Simulation summary

Compound	Space group	Functional	Remark	Result
Ca3Mg5C16	Fmmm	PET-OMAD-S (machine-learned potential)	doubtful: the cell and its end members may not have kept one structure	enthalpy of mixing ΔH_mix from the P42/mnm end members MgC2 and CaC2 13.98 meV/atom
Ta3Mn3Co3Al2Ga	Imm2	GGA-PBEsol	-	bulk modulus 230 GPa